First-principles data

[HSE06 on r²SCAN geometries] amorphous phase of In-Ga-Zn-O with 1:1:2 cation stoichiometry, Zn atom (bonded to 4 O at 1.94 to 2.03 Å), defect-free, quenched sample 5 (remark: such values missed their lab check; a learned potential made the glass): ⁶⁷Zn quadrupolar coupling constant C_Q = -21.2 MHz
[HSE06 on r²SCAN geometries] amorphous phase of In-Ga-Zn-O with 2:1:1 cation stoichiometry, Zn atom (bonded to 4 O; 3.92 Å from the defect) at an O vacancy holding one H (charge -1; as H on metal; the missing O was bonded to 3 In and 1 Zn; nearest metals Zn at 1.8 Å, In at 2.2 Å, In at 2.7 Å, In at 2.8 Å and In at 3.4 Å) (remark: such values missed their lab check; a learned potential made the glass; it may ionize in a larger cell; metals trap two of the electrons, and in HSE06 such forms are almost never as stable as charge +1): ⁶⁷Zn quadrupolar coupling constant C_Q = 13.8 MHz